Crystal & Symmetry & Method & Formation energy per atom [eV atom⁻¹] \\
\hline
AlSi$_2$S & #164 & r²SCAN & -0.51 \\
KBaScPoO6 & R-3m & r²SCAN & -2.23 \\